Simulation summary

Task: estimate the DFT-LDA result for aluminum chloride (R-3) (P = 1.5 GPa).
Answer: theoretical smallest direct gap 5.329 eV

Task: estimate the DFT (r2SCAN) result for Ga₂AsN (Cm).
Answer: mean distance from N to its 4 nearest neighbours 2.007 Å and mean distance from As to its 4 nearest neighbours 2.419 Å

Task: estimate the DFT (PBEsol) result for InAl₂NSb₂ (Cm) (constrained to the InGa₂NSb₂ lattice).
Answer: density of states within about 0.2 eV of the Fermi level 0.176 states/eV per atom

Task: estimate the HSE03 result for YInS₂ (R-3m).
Answer: theoretical smallest direct gap 2.593 eV and hole mass (harmonic mean over directions) 0.300 m_e

Task: estimate the DFT (r2SCAN) result for AlB₅N₆ (P3m1) (under biaxial strain of +1.5% in the (0001) plane) (remark: without LO-TO splitting).
Answer: highest zone-center phonon 1259 cm⁻¹

Task: estimate the DFT (PBEsol) result for Cs₄Sr₄P₂BiAs (I4mm).
Answer: volume 40.7 Å³ per atom

Task: estimate the DFT (PBEsol) result for Al₂PtPd (P4/mmm).
Answer: density of states within about 0.2 eV of the Fermi level 0.332 states/eV per atom, mean Fermi velocity 9.278 10⁵ m/s, shear modulus (Hill average) 43.99 GPa, Young's modulus (Hill average) 122.3 GPa, elastic constant C11 201.6 GPa and elastic constant C12 179.2 GPa

Q: What does hybrid DFT (HSE06) give for hafnium germanate (Cmmm)?
A: The formation energy is -2.66 eV per atom.